First-principles data

With HSE06 on r2SCAN geometries, we obtain for an In atom (bonded to 5 O; 2.72 Å from the defect) at an O vacancy (charge 0; the missing O was bonded to 3 In and 1 Zn; nearest metals In at 1.4 Å, In at 2.0 Å, In at 2.7 Å, Zn at 2.7 Å and Ga at 3.1 Å) in amorphous InGaZnO4 (cooled at 3 K/ps) (remark: such values missed their lab check, which had only other elements; a learned potential made the glass; it may ionize in a larger cell) a ¹¹⁵In quadrupolar coupling constant C_Q of 200 MHz.
Calculations on Ru(C2H5)Cp(CO)2 adsorbed on Ru(0001) precovered with 5.0 O per nm² (lateral cell area: 1.59 nm²) with RPBE//rev-vdW-DF2 (remark: the same calculation in rev-vdW-DF2 missed its lab check on clean surfaces) yield a ΔE_ads (negative for stable adsorption) of 0.35 eV and a weakening of adsorption relative to the clean surface (positive if weaker) of 0.69 eV.
Calculations on SbMe3 adsorbed on bare Cu(111) (associative (non-dissociative) adsorption at 1.14 nm⁻²) with vdW-DF2 yield a length of the shortest adsorbate-to-surface Sb-Cu bond of 2.66 angstrom.
With ωB97M-V//ωB97X-D3(BJ), we obtain for gaseous CF3CCF3 (remark: not checked against measurements) an EA_ad of 3.12 eV.
With RPBE//rev-vdW-DF2, we obtain for SiHN(CH3)2 adsorbed on Si-terminated NiSi2(111) (remark: the same calculation in rev-vdW-DF2 missed its lab check) a ΔE_form (ref. CH4(g), NH3(g), SiH4(g), H2(g)) of 2.13 eV.
Calculations on Ta on Mo's site in amorphous MoN (mean over sites) with RPBE on r2SCAN geometries (remark: not checked against measurements; a learned potential made the glass) yield a substitution energy relative to bulk Ta and bulk Mo of -1.05 eV.
With PBEsol ΔSCF on r2SCAN geometries, we obtain for v_N in cubic BN (F-43m) (charge -1, atom: N with 4 B at 1.54 to 1.56 Å, 2.6 Å from the defect) (remark: such values missed their lab check) a N 1s BE shift vs. pristine crystal of -0.81 eV.
Calculations on As on O's site in wurtzite ZnO (P63mc) (in its lowest form at each charge) with HSE06 hybrid DFT (remark: not checked against measurements) yield a relaxation volume at charge +1, Fermi level at the top of the valence band of 17.9 Å³, an Ω_rel for q = +1 with E_F at the conduction-band minimum of 20.5 Å³, a ∂E^f/∂ε_biax, (001) plane, tensile ε > 0, q = +1, E_F = VBM of -215 meV/%, a strain derivative of the defect formation energy for uniaxial stress along [100] (tensile strain positive), charge state +1, E_F at the VBM, minimum over defect orientations of -84 meV/% and a max. dE_f/dε over orientations (uniaxial stress ∥ [100], tensile ε > 0, q = +1, E_F = E_VBM) of -49 meV/%.
Calculations on gaseous Mo(CO)5 with PBE0-D3(BJ) yield a shortest Mo–C bond distance between the central atom and a ligand of 1.924 angstrom, a longest Mo–C distance from central atom to ligand of 2.046 angstrom, a q_IAO of the central Mo of 0.24 e and a net Bader charge on the Mo center of 1.26 e.
Calculations on gaseous CoCl2(NCMe)⁺ (quintet, cation of: (acetonitrile)dichlorocobalt) with ωB97X-D3(BJ) yield a distance from central Co to ligand Cl of 2.043 angstrom, an interatomic distance d(Co-N) of 1.970 angstrom, a Cl–Co–Cl valence angle of 126 degrees and a Cl–Co–N valence angle of 116 degrees.
With r2SCAN on r2SCAN+rVV10 geometries, we obtain for the reaction Si-N + HF → Si-F + H-N of one molecule with one Si-N bond in a-SiN:H ([H] = 20 at.%, cell composition Si44N62H26) (representative scissile bond of 1.8 Å, attacked Si center 4-fold coordinated by N, departing N 3-fold by Si, angled 113° and 140° from that bond) (remark: not checked against measurements; the glass is a bond-switching model) an insertion energy of the intact molecule from the gas phase to a site beside the bond in the empty glass of -0.09 eV.
With HSE06 hybrid DFT, we obtain for two H trapped at one O vacancy in amorphous In–Ga–O with an In:Ga cation ratio of 1:5 (remark: a learned potential made the glass; not checked against measurements) a standard deviation over sites of the reaction energy per H for filling the vacancy from H2 gas, charge state 0 empty and 0 filled, Fermi level at the CBM of 0.09 eV and a standard deviation over sites of the reaction energy per H for filling the vacancy from H2 gas, charge state +2 empty and 0 filled, Fermi level at the CBM of 0.42 eV.
With r2SCAN+rVV10, we obtain for monoclinic Hf0.5Zr0.5O2, space group P21/c, with C substituted on 3.12% of the cation sublattice (fully relaxed, single Zr16Hf15CO64 SQS) an effective coordination of C atoms of 3.0, a mean C bond length of 1.284 angstrom, an effective coordination of Hf atoms of 6.7, a mean Hf bond length of 2.126 angstrom, an effective coordination of Zr atoms of 6.6 and a mean Zr bond length of 2.138 angstrom.
With rev-vdW-DF2//r2SCAN+rVV10, we obtain for C5Me5H adsorbed on α-cristobalite SiO2(101) with 4.9 single silanols per nm² (associative (non-dissociative) adsorption at 0.61 nm⁻²) (remark: the same calculation in r2SCAN+rVV10 missed its lab check) a binding energy to the surface (negative if bound) of -0.79 eV.
With RPBE on rescaled PBEsol geometries, we obtain for a free-standing 0.45 nm thick (111) film of cubic Pt (Fm-3m) (at 300 K, for charge transport in the [1-21] direction in a slab of 2 atomic planes) (remark: not checked against measurements) a Sharvin conductance per width G_Sh/W at a Fermi-level offset of -0.2 eV of 10.7 G₀/nm, a Sharvin conductance per width G_Sh/W at a Fermi-level offset of -0.1 eV of 11.5 G₀/nm, a Sharvin conductance per width G_Sh/W at a Fermi-level offset of +0.1 eV of 11.0 G₀/nm and a Sharvin conductance per width G_Sh/W at a Fermi-level offset of +0.2 eV of 8.65 G₀/nm.
With transition-state theory on HSE06-D3(BJ)//r2SCAN+rVV10, we obtain for SnCl4 adsorbed on Si(100)-2×1:H, with a single H on every dimer atom (slab cell with a surface area of 1.18 nm²) (remark: not checked against measurements) a decadic logarithm of the molecular desorption rate constant in s⁻¹ at 150 °C of 10.6, a decadic logarithm of the molecular desorption rate constant in s⁻¹ at 250 °C of 11.6, a decadic logarithm of the molecular desorption rate constant in s⁻¹ at 350 °C of 12.3 and a decadic logarithm of the molecular desorption rate constant in s⁻¹ at 450 °C of 12.8.
Calculations on the Al adatom on a C15 Al2Lu(111) slab terminated by Al atoms (ideal bulk truncation, energetically most favorable termination) with DFT (PBEsol) (remark: the same calculation in r2SCAN missed its lab check on pure metals' adatoms) yield a migration energy of 0.80 eV and a Q (E_f + E_m) for the stoichiometric crystal at 300 °C of 1.71 eV.
With PBEsol ΔSCF on r2SCAN geometries, we obtain for an N atom (bonded to 5 Ti at 2.12 to 2.23 Å and 1 Hf at 2.16 Å; 2.9 Å from the defect's centre; in the electrode's outer plane) at an N vacancy (in the electrode's outer plane) in a stack of TiN(001)/amorphous HfO2/TiN(001) (remark: atoms' shifts narrowly missed their lab check; one small model of the interface; the stack has a lower, rebuilt form) a N 1s core-electron binding energy (CEBE) from the Fermi level, with one-line calibration to experiment of 397.65 eV, a N 1s CLS vs. the average BE in the defect-free electrode interior of 0.29 eV, an initial-state term of the N 1s XPS chemical shift, measured from the mean peak position within the electrode of the model without the defect of 0.17 eV and a screening contribution to the N 1s binding-energy shift, referenced to the average inside the electrode of the defect-free stack of 0.12 eV.
With HSE06 on r2SCAN geometries, we obtain for an In atom (bonded to 4 O; to 5 O without the defect; 2.28 Å from the defect) at an O vacancy (charge 0; the missing O was bonded to 2 In and 1 Zn; nearest metals Zn at 1.6 Å, In at 1.9 Å, In at 2.3 Å, Zn at 2.7 Å and Zn at 3.1 Å) in amorphous oxide of In and Zn in the atomic ratio 1:3 (remark: such values missed their lab check, which had only other elements; a learned potential made the glass; it may ionize in a larger cell) a ¹¹⁵In quadrupolar coupling constant C_Q of 332 MHz.
With HSE06 hybrid DFT, we obtain for the C_Si–O_C pair in 4H-SiC (minimum-energy configuration at every charge state) (remark: not checked against measurements) a relaxation volume at charge +2, Fermi level at the top of the valence band of -8.7 Å³, an Ω_rel for q = +2 with E_F at the conduction-band minimum of -8.0 Å³, a ∂E^f/∂ε_biax, (001) plane, tensile ε > 0, q = +2, E_F = VBM of 80 meV/%, a strain derivative of the defect formation energy for uniaxial stress along [100] (tensile strain positive), charge state +2, E_F at the VBM, minimum over defect orientations of -24 meV/% and a max. dE_f/dε over orientations (uniaxial stress ∥ [100], tensile ε > 0, q = +2, E_F = E_VBM) of 144 meV/%.
With PBE0-D3(BJ)//ωB97X-D3(BJ), we obtain for the gas-phase dissociative electron attachment e⁻ + GeH2(OMe2) → GeH(OMe2) + H⁻ (remark: not checked against measurements) a thermochemical threshold E_th(0 K) of 2.30 eV.
Calculations on V_O–S complex near the a-Al2O3/a-InGaZnO4 interface (at a depth of 1.5 Å in amorphous InGaZnO4 from interface 1) with HSE06 hybrid DFT (remark: one site in one model; a nearby site is lower; a lower state of another sort isn't counted; a lower structure may be missing; not checked against measurements) yield a passivation reaction energy (negative if exothermic) exchanging atoms with orthorhombic S8 (Fermi level at mid-gap of amorphous InGaZnO4) of -0.05 eV and a passivation energy, H2S in and H2 out, exothermic < 0, Fermi level at amorphous InGaZnO4 mid-gap of 0.37 eV.
With HSE06 ΔSCF on r2SCAN+rVV10 geometries, we obtain for a surface Ti atom (bonded to 4 O, and to F of the adsorbate; 0.8 Å below the adsorbate-free surface's top heavy atom) beside reacted MoF6 (split into F5Mo (on O and Ti) and F (on Ti)) on bare anatase-phase TiO2 (101) substrate (at a coverage of 0.86/nm²) (remark: its lab check passed, but had no case like this; other products may be lower; less sure, as electrons probably drifted into a level that the hole pulls down; less sure for a transition metal in a compound) a Ti 2p3/2 core-level shift with respect to the substrate line of 0.13 eV.
Calculations on gaseous ZrEtCl⁻ (anion of: chloro(ethyl)zirconium) with ωB97M-V//ωB97X-D3(BJ) yield a spin degeneracy of the electronic ground state of 2.